crystal	symmetry	method	remark	result
CoFe3U2	R-3m	r2SCAN, for the best-conducting or the mean polarisation	above a zero of ε1 at 0.49 eV that is too damped to count	lowest plasmon energy ħω_p (highest-conductivity or averaged polarization) 15.31 eV
AsCu2NaSe4	I-42m	r2SCAN meta-GGA	-	cell volume per atom 23.6 Å3/atom
OSc3	P6_322	r2SCAN, with independent particles	-	Im(ñ) of the film at 365 nm 1.73; thin-film refractive index (n) at λ = 365 nm 1.92
As2GeSi	P2/m	r2SCAN meta-GGA	without LO-TO splitting	ω_max(Γ) 440 1/cm